Calculated properties

Formula, Space group, Theory, Result
scandium selenide (Sc₂Se₃), No. 166, r2SCAN+rVV10, electron mass m* in the basal (ab) plane 0.63 m_e; electron m* (∥ c) 0.99 m_e
intermetallic Y₃Au₄Al₇, No. 12, r2SCAN meta-GGA, second-order elastic constant C44 74.1 GPa; second-order elastic constant C55 52.2 GPa; second-order elastic constant C66 59.1 GPa; second-order elastic constant C15 0.0 GPa; second-order elastic constant C25 -7.2 GPa; second-order elastic constant C35 1.6 GPa
LaAgSn2Se4, P2/m, r2SCAN+rVV10, second-order elastic constant C44 34.8 GPa; second-order elastic constant C55 33.3 GPa; second-order elastic constant C66 20.3 GPa; second-order elastic constant C15 -16.8 GPa; second-order elastic constant C25 10.5 GPa; second-order elastic constant C35 -3.3 GPa
calcium magnesium rhodium antimonide (Ca₂MgRh₄Sb₃), No. 115, r2SCAN meta-GGA, reflectivity for light of wavelength 450 nm 45 %; reflectivity for light of wavelength 550 nm 56 %; reflectivity for light of wavelength 633 nm 55 %; reflectivity for light of wavelength 650 nm 56 %
NiSb2O6, P321, r2SCAN+U, DOS effective mass m_d* of the conduction band 0.19 m_e; N_c at 300 K 2.1e+18 cm^-3; energy offset of the next same-spin conduction band 3.06 eV; E_CBM(opposite spin) − E_CBM 0.02 eV; hole effective mass m_p* 11 m_e; density-of-states mass m_d* for holes 9.1 m_e
RbAmCl6, C2/m, r2SCAN+rVV10, size of the spin moment per americium atom with spin-orbit interaction included 4.46 μ_B
intermetallic TaRh₃Ga₂, No. 123, r2SCAN meta-GGA, (ρλ)_max (worst transport axis) 18.0 ×10⁻¹⁶ Ω m²
Na₂Cr₂AsSe₆, No. 12, r2SCAN meta-GGA, magnetic moment per atom 0.45 μB per atom